First-principles data

BiCa$_{2}$F in No. 14 | r2SCAN meta-GGA | r2SCAN Boltzmann-transport lattice thermal conductivity κ$_{l}$ along the best-conducting direction at 300 K 1.47 W/mK
Nb$_{2}$NiMg$_{2}$O$_{8}$ in No. 15 | r2SCAN+U | shear modulus G 72 GPa | tensile modulus 187 GPa
Ga$_{2}$Rh$_{2}$Ba in No. 139 | r2SCAN meta-GGA | room-temperature resistivity 36.5 uOhm cm
D88 Zr$_{5}$Si$_{3}$(10$\bar{1}$2) slab | r2SCAN meta-GGA | surface formation energy 1.88 J m⁻²
Al$_{2}$Co$_{3}$Fe in No. 123 | r2SCAN+rVV10 | maximum local magnetic moment 3.02 μ_B | magnetic polarization J 0.90 T | absolute DOS spin polarization at E$_{F}$ 42 % | FM stabilisation energy against the most favourable competing order 21 meV per magnetic atom
GaNi$_{6}$Ti in No. 123 | DFT (PBEsol) | B$_{0}$ 213 GPa
Bi$_{2}$BaO$_{6}$ in No. 162 | strained cells' levels (r2SCAN, without spin-orbit coupling) | deformation potential constant E$_{1}$ for electrons 4.3 eV
PtLi in No. 187 | HSE06, intrinsic part, bands filled at 300 K | HSE06 SHC 454 ħ/e S/cm | SHC for spin along the spin-current direction (HSE06) 263 ħ/e S/cm
CuAu-ordered GaAlAs2 in P-4m2 | HSEsol, of the electrons alone, at long wavelengths | birefringence 0.001 | RI 3.072
AlCdAgTe$_{3}$ in No. 9 | r2SCAN meta-GGA | cell volume per atom 32.2 Å³ per atom
TaSc$_{2}$C$_{2}$ in No. 164 | r2SCAN meta-GGA | B$_{0}$ 139 GPa
Al$_{5}$RuMn$_{4}$(100) slab in No. 83 | r2SCAN meta-GGA | surface formation energy 1.98 J m⁻²